Simulation summary

Compound & Symmetry & Functional & Field gradient Vzz (Ir) [×10²¹ V/m²] & Field gradient's asymmetry (Ir) & Quadrupole coupling size (Ir) [MHz] & Highest NQR line (Ir) [MHz] \\
\hline
Ir$_2$Al$_5$ & Cccm & DFT (r2SCAN) & -9.58 & 0.77 & 189 & 103 \\
MnRhIr$_2$ & I4/mmm & DFT (r2SCAN) & 3.78 & 0.00 & 74.6 & 37.3 \\